Computed values

bilayer of a-HfO2 on top of a-SiO2, O atom (bonded to 1 Si at 1.62 Å and 2 Hf at 2.20 to 2.22 Å; 2.5 Å from the defect's centre; 0.2 Å into the amorphous HfO2 from the interface) at an O vacancy with added F (charge -1; 1.6 Å into the amorphous HfO2 from the interface) in a stack; r²SCAN ΔSCF on HSE06 geometries (remark: atoms' shifts narrowly missed their lab check; one small model of the interface; includes a wider rearrangement of the stack; atoms move off their sites); XPS binding-energy shift of O 1s from the same atom's defect-free value: -2.00 eV
Al0.25Ga0.75N(0001) with an overlayer of Al2O3, O atom (bonded to 2 Al at 1.71 to 1.73 Å with an angle of 140°; 1.5 Å into the amorphous Al2O3 from the interface at the N face (000-1) of Al0.25Ga0.75N) in a stack; PBEsol ΔSCF on HSE06 geometries (remark: atoms' shifts narrowly missed their lab check; one small model of the interface; the glass has partly ordered); O 1s binding energy shift relative to the average inside the amorphous Al2O3: -1.27 eV; ΔE_B(O 1s, initial state) relative to the amorphous Al2O3 interior mean: -1.03 eV; ΔBE(O 1s) from final-state screening (vs. a-Al2O3 interior average): -0.24 eV
amorphous gallium zinc oxide with an atomic Ga:Zn ratio of 5:1, O atom (neighbours Ga at 1.81 Å (which has 4 O), Ga at 1.93 Å (5 O), Ga at 1.95 Å (5 O)), undefected host, quenched structure no. 2; HSE06 ΔSCF on r²SCAN geometries (remark: not checked against measurements; a learned potential made the glass); ΔE_B(O 1s) with respect to the pristine-film O average: -0.15 eV
cassiterite (tin(IV) oxide), magnesium incorporated on the tin sublattice, charge -2, atom: O with 2 Sn at 1.99 to 2.01 Å and 1 Mg at 2.09 Å, 2.1 Å from the defect; PBEsol ΔSCF on r²SCAN geometries (remark: such values missed their lab check); O 1s core-level shift relative to the perfect crystal: -1.43 eV
amorphous InGaZnO4 with a low mass density of 5.53 g cm⁻³, O atom (of a hydroxyl; neighbours Ga at 1.87 Å (which has 4 O), In at 2.24 Å (6 O); H at 1.019 Å; 1.02 Å from the defect) at interstitial H (charge -1; as a hydroxyl; nearest metals Ga at 2.2 Å, Zn at 2.4 Å, In at 2.7 Å, Ga at 2.8 Å and Zn at 2.9 Å); r²SCAN ΔSCF (remark: a learned potential made the glass; metals trap two of the electrons, and in HSE06 such forms are almost never as stable as charge +1; includes a lasting rearrangement of the glass; without the cell's charged background, about 0.2 eV higher per unit of positive charge); ΔE_B(O 1s) with respect to the pristine-film O average: 1.02 eV
nitrided SiO2 on Si(110), O atom (bonded to 2 Si at 1.60 to 1.66 Å with an angle of 158°; 3.2 Å from the defect's centre; 0.7 Å into the amorphous SiO2 from the interface) at a Si dangling bond (backed by three Si, a centre of the Pb family) (charge -1; 0.4 Å into the Si from the interface) in a stack; HSE06 ΔSCF (remark: atoms' shifts narrowly missed their lab check; one small model of the interface); XPS binding-energy shift of O 1s from the same atom's defect-free value: -0.59 eV
alpha-aluminum(III) oxide, complex of carbon incorporated on the aluminum sublattice and a vacancy on the oxygen sublattice, charge +1, atom: O with 1 C at 1.34 Å and 2 Al at 1.96 to 2.24 Å, 1.3 Å from the defect; HSE06 ΔSCF on r²SCAN geometries (remark: such values missed their lab check); O 1s core-level shift relative to the perfect crystal: 1.99 eV
amorphous indium gallium zinc oxide with an atomic ratio of In:Ga:Zn = 3:2:1, O atom (neighbours Ga at 1.89 Å (which has 5 O), Ga at 1.92 Å (5 O), In at 2.13 Å (5 O); 2.59 Å from the defect) at an O vacancy holding one H (charge +1; as H on metal; the missing O was bonded to 3 In and 1 Ga; nearest metals Ga at 2.1 Å, In at 2.2 Å, In at 2.3 Å, In at 2.6 Å and Zn at 3.6 Å); HSE06 ΔSCF on r²SCAN geometries (remark: not checked against measurements; a learned potential made the glass; without the cell's charged background, about 0.2 eV higher per unit of positive charge); ΔE_B(O 1s) with respect to the pristine-film O average: -0.18 eV
adsorbate-free Mo (110) facet, O atom (in CH3OS; bonded to S, and to Mo of the surface) of reacted MeSO3H (split into CH3OS (on Mo), O (on Mo) and OH (on Mo)), surface concentration Γ = 0.89 nm⁻²; PBEsol ΔSCF on r²SCAN+rVV10 geometries (remark: not checked against measurements; other products may be lower); core-level O 1s binding-energy shift (relative to O bonded to S in gaseous MeSO3H, after adding the adsorbate-free surface's work function): -3.07 eV
monoclinic zirconium(IV) oxide [P21/c], nitrogen interstitial, charge +1, atom: O with 1 N at 1.46 Å and 3 Zr at 2.15 to 2.39 Å, 1.5 Å from the defect; r²SCAN ΔSCF (remark: such values missed their lab check); O 1s BE shift referenced to the same crystallographic site in the pristine host: 2.35 eV; O 1s binding energy minus its site-averaged value in the defect-free lattice: 2.13 eV; initial-state term of ΔE_B(O 1s) (defective minus perfect crystal, same site): 2.25 eV; final-state contribution to the O 1s core-level shift relative to the same site in the perfect crystal: 0.10 eV
orthorhombic Hf0.5Zr0.5O2(100) film on an amorphous SiO2 substrate, O atom (bonded to 2 Hf at 2.11 to 2.27 Å and 2 Zr at 2.15 to 2.22 Å; 2.5 Å from the defect's centre; 5.0 Å into the orthorhombic Hf0.5Zr0.5O2 from the interface) at an O vacancy (charge 0; 5.7 Å into the orthorhombic Hf0.5Zr0.5O2 from the interface) in a stack; PBEsol ΔSCF on HSE06 geometries (remark: atoms' shifts narrowly missed their lab check; one small model of the interface; the alloy is an ordered stand-in); core-level O 1s binding-energy shift (relative to the mean line inside the orthorhombic Hf0.5Zr0.5O2 without the defect): 0.15 eV; initial-state part of the O 1s shift (relative to the mean line inside the orthorhombic Hf0.5Zr0.5O2 without the defect): 0.21 eV; total minus initial-state O 1s binding-energy shift, both referenced to the average inside orthorhombic Hf0.5Zr0.5O2 without the defect: -0.06 eV
SiO2/Al0.25Ga0.75N structure with polar interfaces, O atom (bonded to 2 Si at 1.62 to 1.63 Å with an angle of 127°; 6.1 Å into the amorphous SiO2 from the interface at the N face (000-1) of Al0.25Ga0.75N) in a stack; r²SCAN ΔSCF on HSE06 geometries (remark: atoms' shifts narrowly missed their lab check; one small model of the interface); O 1s binding energy shift relative to the average inside the amorphous SiO2: -0.09 eV
amorphous In-Zn oxide (In:Zn = 5:1), O atom (neighbours In at 2.06 Å (which has 5 O), In at 2.10 Å (5 O), In at 2.18 Å (5 O)), defect-free, quenched sample 2; HSE06 ΔSCF on r²SCAN geometries (remark: not checked against measurements; a learned potential made the glass); ΔE_B(O 1s) with respect to the pristine-film O average: -0.22 eV
beta-Ga2O3 [C2/m], interstitial O, charge 0, on the O site with 3 Ga at 1.84 to 1.94 Å, atom: O with 1 O at 1.45 Å and 2 Ga at 1.86 to 1.92 Å, bonded to the defect's own O; r²SCAN ΔSCF (remark: such values missed their lab check); O 1s BE shift referenced to the same crystallographic site in the pristine host: 1.88 eV; O 1s binding energy minus its site-averaged value in the defect-free lattice: 1.65 eV; initial-state term of ΔE_B(O 1s) (defective minus perfect crystal, same site): 1.73 eV; final-state contribution to the O 1s core-level shift relative to the same site in the perfect crystal: 0.15 eV
amorphous-phase In2O3, O atom (neighbours In at 2.14 Å (which has 5 O), In at 2.16 Å (5 O), In at 2.18 Å (6 O), In at 2.24 Å (5 O)), undefected host, quenched structure no. 1; r²SCAN ΔSCF (remark: not checked against measurements; a learned potential made the glass); ΔE_B(O 1s) with respect to the pristine-film O average: 0.35 eV
amorphous indium gallium zinc oxide with an atomic ratio of In:Ga:Zn = 4:2:3, O atom (neighbours In at 2.09 Å (which has 5 O), In at 2.12 Å (5 O), In at 2.20 Å (6 O); H at 2.30 Å; 2.3 Å from the defect) at interstitial H (charge -1; as H on metal; nearest metals Zn at 1.6 Å, In at 1.9 Å, In at 2.4 Å, In at 3.1 Å and In at 3.2 Å); r²SCAN ΔSCF (remark: not checked against measurements; a learned potential made the glass; usually not the lowest form at this charge; includes a lasting rearrangement of the glass; without the cell's charged background, about 0.2 eV higher per unit of positive charge); ΔE_B(O 1s) with respect to the pristine-film O average: -0.84 eV